{"formula": "C14H14CdN2O5S2", "sg": "C2/c", "xc": "r2SCAN+rVV10", "mean Bader charge (N) [e]": -1.33, "mean Bader charge (H) [e]": 0.17, "mean Bader charge (Cd) [e]": 1.36, "mean Bader charge (C) [e]": 0.35, "mean Bader charge (O) [e]": -1.27, "mean Bader charge (S) [e]": 0.18}